Crystal, Space group, Case, Functional, Remark, Result
tetragonal In2AgCa3(110) surface, "P4/mmm, #123", t_film = 10.5 Å, DFT (PBEsol), -, surface formation energy 0.66 J/m2
orthorhombic Na2CsAs, "Pmmn, #59", "sodium-site cadmium (Cd_Na), 1 out of 16", SCAN+rVV10, doubtful: it includes the strain energy of another functional's geometry, substitution energy 0.68 eV
tetragonal GaRh2LaGe, "I4mm, #107", "gallium-site copper (Cu_Ga), 1 out of 5", HSE06 hybrid DFT, -, mean density of states in a window of roughly ±0.4 eV centred on E_F 0.388 states/eV per atom
CsRbTe3, Cmc21, "(110) surface, 13.7 Å film", AM05, -, calculated minimum vertical band gap 0.820 eV
rock-salt hafnium carbide, -, "carbon-site fluorine (F_C), 3.7% F doping", HSE12s, -, mean density of states in a window of roughly ±0.4 eV centred on E_F 0.121 states/eV per atom
tetragonal Sn2AgRh2(101) surface, "P4/mbm, #127", t_film = 11.4 Å, BEEF-vdW, doubtful: it includes the strain energy of another functional's geometry, surface formation energy 1.10 J/m2
Pb3SnSe2Te2, Cm, -, PET-OMat-S (machine-learned potential), -, shear modulus (VRH average) 13.97 GPa; E_Hill 36.88 GPa; Poisson's ratio (Voigt–Reuss–Hill average) 0.321; longitudinal sound velocity v_l (polycrystalline) 2.668 km/s; transverse sound velocity v_t of the polycrystalline aggregate 1.371 km/s; Debye temperature from elastic constants 143.7 K
monoclinic Nb5Ti5Si6, "Cm, #8", "neutral vacant niobium site (Va_Nb) (next to 6 Nb, 5 Si and 4 Ti), cell size N_atoms = 48", DFT-LDA, -, mean density of states in a window of roughly ±0.4 eV centred on E_F 0.764 states/eV per atom
triclinic HfH2Se2, "P-1, #2", "neutral vacant selenium site (Va_Se), cell size N_atoms = 35", r2SCAN meta-GGA, -, calculated ε(lowest unoccupied) − ε(highest occupied) 0.000 eV
monoclinic Al4AgNiSr2, "Pm, #6", -, vdW-DF2, -, calculated bandgap 0.00 eV
trigonal PdPtTe3Se, "P3m1, #156", -, rVV10, -, calculated bandgap 0.00 eV
MgLa2GeO6, R-3, "Y substituting for La, 1 in 8", r2SCAN meta-GGA, -, substitution energy 0.33 eV